First-principles data

Crystal	Symmetry	Case	lab value	Functional	Theoretical band gap [eV]
cubic SrTiO3	-	uniaxial strain ε = +2.4% along [110]	unstrained SrTiO3 (perovskite, Pm-3m): band gap 3.3 eV	DFT-PBEsol	1.72
monoclinic As1 Ga2 In2 Sb3	Cm	+1% (001) biaxial strain	-	PBE0	0.87
rhombohedral Ge3 Si2	R3m	-	Si0.4Ge0.6 (alloy, amorphous): optical gap 1.53 eV (film, hydrogenated (about 10 at.% H), E04 gap (absorption 10^4 cm-1), photothermal deflection spectroscopy)	GFN1-xTB (tight binding)	0.26
rhombohedral GaF3	-	-	band gap 9.8 eV	HSE06@PBE	6.86
orthorhombic Al4 As2 P1 Sb1	Pmm2	uniaxial strain ε = +1.6% along [100]	-	HSE06@PBE	1.38
tetragonal Cu2 Ga1 In1 S4	I-4	-	-	DFT-PBE	0.49
tetragonal Cd1 Mg3 O4	P-4m2	-	-	HSE06@PBE	3.09
hexagonal ZnSe	-	+2% (0001) biaxial strain	unstrained ZnSe (wurtzite, P63mc): band gap 2.83 eV	DFT-PBE	1.06